DFT results

Task: estimate the DFT (r2SCAN) result for substitutional Bi on the Pd site (4-fold site) in Co3Pd2CuSe8 (No. 160) (sublattice concentration 1/4).
Answer: unit-cell parameter a 7.202 Å, unit cell dimension c 18.30 Å, average nearest-neighbor distance at the 4-coordinate dopant site 2.706 Å and relative change in mean atomic volume 5.430 %

Task: estimate the DFT (PBEsol) result for Fe2Co3Pt2 (No. 12).
Answer: unit-cell parameter a 8.139 Å, b-axis length 3.653 Å, unit cell dimension c 5.797 Å, mass density 13.23 g/cc, mean nearest-neighbor separation 2.507 Å and ∠(a, c) of the conventional cell 98.83 degrees

Task: estimate the hybrid DFT (HSE06) result for substitutional Zn on the Ta site in β-TaNO (sublattice concentration 1/8).
Answer: unit-cell parameter a 5.068 Å, b-axis length 4.968 Å, unit cell dimension c 5.299 Å, average nearest-neighbor distance at the 7-coordinate dopant site 2.163 Å and relative change in mean atomic volume 3.069 %

Q: What does DFT (r2SCAN) give for RhIn5 (I4/mcm)?
A: The unit-cell parameter a is 7.076 Å and the unit cell dimension c is 10.79 Å.

Task: estimate the hybrid DFT (HSE06) result for substitutional Pb on the Ta site in monoclinic lanthanum tantalate (12.5% Pb substitution).
Answer: unit-cell parameter a 7.712 Å, b-axis length 5.598 Å, unit cell dimension c 7.826 Å, average nearest-neighbor distance at the 6-coordinate dopant site 2.152 Å and relative change in mean atomic volume 1.354 %

Task: estimate the DFT (r2SCAN) result for substitutional Y on the Zr site in Zr2ZnGa3 (No. 166) (sublattice concentration 1/8).
Answer: unit-cell parameter a 5.287 Å, unit cell dimension c 12.71 Å, average nearest-neighbor distance at the 16-coordinate dopant site 3.148 Å and relative change in mean atomic volume 1.664 %

Task: estimate the DFT (r2SCAN) result for silver metavanadate (No. 1).
Answer: unit-cell parameter a 3.553 Å, b-axis length 8.012 Å and unit cell dimension c 9.222 Å

Task: estimate the hybrid DFT (HSE06) result for MgCdZn2O4 (No. 65).
Answer: unit-cell parameter a 6.215 Å, b-axis length 8.740 Å and unit cell dimension c 3.083 Å